* PbRuTeO6 [P312, No. 149]: MACE-MPA-0 (machine-learned potential) (remark: without LO-TO splitting) top zone-centre optical mode 570 1/cm
* La3RhSe2 [I4/mmm, No. 139]: DFT-PBEsol (remark: without LO-TO splitting) top zone-centre optical mode 175 1/cm
* FeAuSb4 [P2/m, No. 10]: SevenNet-l3i5 (machine-learned potential) (remark: without LO-TO splitting) top zone-centre optical mode 242 1/cm
* TaAu5 [P4/mmm, No. 123]: DFT-PBEsol (remark: without LO-TO splitting) top zone-centre optical mode 172 1/cm
* VNi2Zn [P4/mmm, No. 123]: PET-OMat-S (machine-learned potential) (remark: without LO-TO splitting) top zone-centre optical mode 289 1/cm
* LaPtPdAl2 [P4/nmm, No. 129]: PET-MAD-S 1.6 (machine-learned potential) (remark: without LO-TO splitting) top zone-centre optical mode 280 1/cm
* Ir2CuO6 [P4_2/mnm, No. 136]: DFT-PBEsol (remark: without LO-TO splitting) top zone-centre optical mode 744 1/cm
* RbKCl2 [Fm-3m]: DFT-PBEsol (remark: without LO-TO splitting) top zone-centre optical mode 134 1/cm
* Fe5PtPd3Ni [P4mm]: DFT-PBEsol (remark: without LO-TO splitting) top zone-centre optical mode 274 1/cm
* Rb2CdFCl3 [Immm, No. 71]: DFT-PBEsol (remark: without LO-TO splitting) top zone-centre optical mode 356 1/cm
* LaIrZn [Pnma, No. 62]: DFT-PBEsol (remark: without LO-TO splitting) top zone-centre optical mode 179 1/cm
* La3Pd2CuAl3 [P-62m, No. 189]: DFT-PBEsol (remark: without LO-TO splitting) top zone-centre optical mode 283 1/cm
* Ba3In4Ge2 [C2/m, No. 12]: PET-OMat-S (machine-learned potential) (remark: without LO-TO splitting) top zone-centre optical mode 152 1/cm
* TiCoSi4 [R-3m, No. 166]: DFT-PBEsol (remark: without LO-TO splitting) top zone-centre optical mode 441 1/cm
* FeCoGa [I4mm]: DFT-r2SCAN (remark: doubtful; without LO-TO splitting) top zone-centre optical mode 288 1/cm
* NiAgAl3 [R3m]: DFT-PBEsol (remark: without LO-TO splitting) top zone-centre optical mode 354 1/cm
* Nb3N2 [R-3c]: DFT-PBEsol (remark: without LO-TO splitting) top zone-centre optical mode 605 1/cm
* CaCu2GaGe [Imm2]: MACE-MPA-0 (machine-learned potential) (remark: without LO-TO splitting) top zone-centre optical mode 212 1/cm
* YIr2P2 [P4/nmm]: PET-MAD-S 1.6 (machine-learned potential) (remark: without LO-TO splitting) top zone-centre optical mode 399 1/cm
* NbRhAu [I4mm, No. 107]: DFT-PBEsol (remark: without LO-TO splitting) top zone-centre optical mode 204 1/cm
* BaAu3Si [R3m, No. 160]: DFT-PBEsol (remark: without LO-TO splitting) top zone-centre optical mode 311 1/cm
* Mo2RhNi [Pmmm, No. 47]: DFT-PBEsol (remark: without LO-TO splitting) top zone-centre optical mode 246 1/cm
* Fe5PtPdNi3 [P4mm]: DFT-PBEsol (remark: without LO-TO splitting) top zone-centre optical mode 291 1/cm
* InGaB2As4 [P1, No. 1]: DFT-PBEsol (remark: doubtful: it relaxed to a cell whose proportions differ from the given one's by over 8%; without LO-TO splitting) top zone-centre optical mode 616 1/cm
* Al2B4N5P [R3, No. 146]: PET-MAD-S 1.6+D3(BJ) (machine-learned potential) (remark: without LO-TO splitting) top zone-centre optical mode 1313 1/cm
* Cd2HgS2Se [Imm2, No. 44]: PET-MAD-S 1.6 (machine-learned potential) (remark: without LO-TO splitting) top zone-centre optical mode 268 1/cm
* SrZn2InGa [I4mm, No. 107]: PET-OMat-S (machine-learned potential) (remark: without LO-TO splitting) top zone-centre optical mode 172 1/cm
* CsRb4I5 [R-3m, No. 166]: DFT-PBEsol (remark: without LO-TO splitting) top zone-centre optical mode 95 1/cm
* Ag7Cu [Cmmm, No. 65]: EAM (force field) (remark: without LO-TO splitting) top zone-centre optical mode 177 1/cm
* Pt7Ag5 [P2/m, No. 10]: EAM (force field) (remark: without LO-TO splitting) top zone-centre optical mode 195 1/cm
* V2Ir3Zn [P4/mmm, No. 123]: DFT-PBEsol (remark: without LO-TO splitting) top zone-centre optical mode 303 1/cm
* Hf4ZrC2N3 [C2/m, No. 12]: DFT-PBEsol (remark: without LO-TO splitting) top zone-centre optical mode 644 1/cm